| Crystal | Space group | Method | Remark | Result |
|---|---|---|---|---|
| ordered Mo0.5W0.5S3 | #85 | PBEsol | doubtful: it relaxed to a cell whose proportions differ from the given one's by over 8% | elastic stiffness coefficient c13 13.11 GPa; elastic stiffness coefficient c33 13.01 GPa; elastic stiffness coefficient c44 4.26 GPa; Poisson's ratio (Hill) 0.229 |
| lithium mercury iodide (Li2HgI4) | #111 | PBEsol | - | elastic stiffness coefficient c13 11.41 GPa; elastic stiffness coefficient c33 17.96 GPa; elastic stiffness coefficient c44 8.27 GPa; Poisson's ratio (Hill) 0.317; longitudinal wave speed cL in a polycrystal 1.994 km/s; transverse acoustic velocity vT in polycrystalline form 1.033 km/s |
| CaScS2 | P4/mmm | PBEsol | - | elastic stiffness coefficient c13 21.22 GPa; elastic stiffness coefficient c33 201.6 GPa; elastic stiffness coefficient c44 42.57 GPa; Drude ħω_p (rms average over x, y and z) 4.604 eV; ab-plane unscreened plasma frequency 4.635 eV; c-axis Drude plasma frequency 4.543 eV |
| ordered Cd0.8Mg0.2Se0.2Te0.8 | #119 | PBEsol | - | elastic stiffness coefficient c13 36.28 GPa; elastic stiffness coefficient c33 51.76 GPa; elastic stiffness coefficient c44 18.82 GPa; Poisson's ratio (Hill) 0.353; longitudinal wave speed cL in a polycrystal 3.339 km/s; transverse acoustic velocity vT in polycrystalline form 1.591 km/s |
| intermetallic SrMgPd2 | #166 | HSE06 | - | elastic stiffness coefficient c13 23.58 GPa; elastic stiffness coefficient c33 65.94 GPa; elastic stiffness coefficient c44 18.13 GPa; Poisson's ratio (Hill) 0.283; longitudinal wave speed cL in a polycrystal 3.629 km/s; transverse acoustic velocity vT in polycrystalline form 1.998 km/s |
| CdAlAsTe | #160 | PBEsol | - | elastic stiffness coefficient c13 34.20 GPa; elastic stiffness coefficient c33 105.8 GPa; elastic stiffness coefficient c44 20.04 GPa; Poisson's ratio (Hill) 0.309; longitudinal wave speed cL in a polycrystal 4.077 km/s; transverse acoustic velocity vT in polycrystalline form 2.142 km/s |
| AlB4N5 | #82 | PBEsol | - | elastic stiffness coefficient c13 198.8 GPa; elastic stiffness coefficient c33 615.7 GPa; elastic stiffness coefficient c44 328.9 GPa; Poisson's ratio (Hill) 0.182; empirical-model Hv 40.56 GPa; longitudinal wave speed cL in a polycrystal 14.08 km/s |
| intermetallic MgZr2Al | #123 | BEEF-vdW | - | elastic stiffness coefficient c13 50.32 GPa; elastic stiffness coefficient c33 125.5 GPa; elastic stiffness coefficient c44 62.57 GPa; Poisson's ratio (Hill) 0.278; longitudinal wave speed cL in a polycrystal 5.393 km/s; transverse acoustic velocity vT in polycrystalline form 2.991 km/s |
| Sc2TeSeH2 | P-6m2 | PBEsol | - | elastic stiffness coefficient c13 46.06 GPa; elastic stiffness coefficient c33 189.7 GPa; elastic stiffness coefficient c44 80.47 GPa; Poisson's ratio (Hill) 0.187; longitudinal wave speed cL in a polycrystal 5.801 km/s; transverse acoustic velocity vT in polycrystalline form 3.600 km/s |
| Li2AgAsS4 | #121 | PBEsol | - | elastic stiffness coefficient c13 33.74 GPa; elastic stiffness coefficient c33 45.05 GPa; elastic stiffness coefficient c44 14.87 GPa; Poisson's ratio (Hill) 0.351; longitudinal wave speed cL in a polycrystal 4.238 km/s; transverse acoustic velocity vT in polycrystalline form 2.033 km/s |
| strontium aluminum oxide (Sr3Al2O6) | #139 | PBEsol | - | elastic stiffness coefficient c13 62.62 GPa; elastic stiffness coefficient c33 236.2 GPa; elastic stiffness coefficient c44 70.73 GPa; Poisson's ratio (Hill) 0.263; longitudinal wave speed cL in a polycrystal 6.843 km/s; transverse acoustic velocity vT in polycrystalline form 3.883 km/s |
| NiAs-type CoSb | - | PBEsol | - | elastic stiffness coefficient c13 103.9 GPa; elastic stiffness coefficient c33 259.5 GPa; elastic stiffness coefficient c44 106.2 GPa; Poisson's ratio (Hill) 0.286; longitudinal wave speed cL in a polycrystal 5.241 km/s; transverse acoustic velocity vT in polycrystalline form 2.868 km/s |
| Co5Al4Ge | P4/mmm | r²SCAN | - | elastic stiffness coefficient c13 137.5 GPa; elastic stiffness coefficient c33 307.5 GPa; elastic stiffness coefficient c44 126.2 GPa; maximum local spin moment 0.755 μ_B; Poisson's ratio (Hill) 0.271; longitudinal wave speed cL in a polycrystal 6.782 km/s |
| ordered Ba0.5Sr0.5SeO4 | #148 | PBEsol | - | elastic stiffness coefficient c13 33.40 GPa; elastic stiffness coefficient c33 49.77 GPa; elastic stiffness coefficient c44 30.73 GPa; Poisson's ratio (Hill) 0.315; longitudinal wave speed cL in a polycrystal 3.889 km/s; transverse acoustic velocity vT in polycrystalline form 2.022 km/s |
| rubidium gold bromide (Rb2AuBr) | #123 | BEEF-vdW | - | elastic stiffness coefficient c13 5.28 GPa; elastic stiffness coefficient c33 27.58 GPa; elastic stiffness coefficient c44 5.80 GPa; Poisson's ratio (Hill) 0.251; longitudinal wave speed cL in a polycrystal 2.162 km/s; transverse acoustic velocity vT in polycrystalline form 1.247 km/s |
| Na2HgSiS4 | I-42m | HISS | - | elastic stiffness coefficient c13 30.27 GPa; elastic stiffness coefficient c33 69.04 GPa; elastic stiffness coefficient c44 4.47 GPa; Poisson's ratio (Hill) 0.388 |
| ordered Mg0.6Zn0.4O | #166 | PBEsol | - | elastic stiffness coefficient c13 93.05 GPa; elastic stiffness coefficient c33 325.1 GPa; elastic stiffness coefficient c44 76.67 GPa; Poisson's ratio (Hill) 0.271; longitudinal wave speed cL in a polycrystal 7.697 km/s; transverse acoustic velocity vT in polycrystalline form 4.316 km/s |
| ordered Sr0.5Ca0.5O | #166 | vdW-DF-C09 | - | elastic stiffness coefficient c13 65.23 GPa; elastic stiffness coefficient c33 201.9 GPa; elastic stiffness coefficient c44 80.83 GPa; Poisson's ratio (Hill) 0.226; longitudinal wave speed cL in a polycrystal 6.889 km/s; transverse acoustic velocity vT in polycrystalline form 4.098 km/s |
| cesium tin oxide (Cs2Sn2O3) | #166 | GAM | - | elastic stiffness coefficient c13 4.61 GPa; elastic stiffness coefficient c33 22.69 GPa; elastic stiffness coefficient c44 8.86 GPa; Poisson's ratio (Hill) 0.200; longitudinal wave speed cL in a polycrystal 3.001 km/s; transverse acoustic velocity vT in polycrystalline form 1.838 km/s |
| francium copper sulfide (FrCu3S2) | #164 | BLYP+D4+SOC | - | elastic stiffness coefficient c13 16.15 GPa; elastic stiffness coefficient c33 20.23 GPa; elastic stiffness coefficient c44 17.83 GPa; Poisson's ratio (Hill) 0.302; longitudinal wave speed cL in a polycrystal 2.555 km/s; transverse acoustic velocity vT in polycrystalline form 1.361 km/s |
| SnZnSe2 | R3m | rev-vdW-DF2 | - | elastic stiffness coefficient c13 9.39 GPa; elastic stiffness coefficient c33 29.14 GPa; elastic stiffness coefficient c44 7.21 GPa; Poisson's ratio (Hill) 0.272 |
| Ca2ZnO3 | P-3m1 | LDA | - | elastic stiffness coefficient c13 93.74 GPa; elastic stiffness coefficient c33 249.3 GPa; elastic stiffness coefficient c44 66.21 GPa; Poisson's ratio (Hill) 0.330; longitudinal wave speed cL in a polycrystal 7.027 km/s; transverse acoustic velocity vT in polycrystalline form 3.543 km/s |
| Ga7P2As5 | #160 | PBEsol | - | elastic stiffness coefficient c13 34.54 GPa; elastic stiffness coefficient c33 151.8 GPa; elastic stiffness coefficient c44 40.61 GPa; Poisson's ratio (Hill) 0.242; empirical-model Hv 6.921 GPa; longitudinal wave speed cL in a polycrystal 5.183 km/s |
| ordered CdSn0.5Si0.5P2 | #82 | PBEsol | - | elastic stiffness coefficient c13 59.14 GPa; elastic stiffness coefficient c33 97.35 GPa; elastic stiffness coefficient c44 46.30 GPa; Poisson's ratio (Hill) 0.297; longitudinal wave speed cL in a polycrystal 5.147 km/s; transverse acoustic velocity vT in polycrystalline form 2.765 km/s |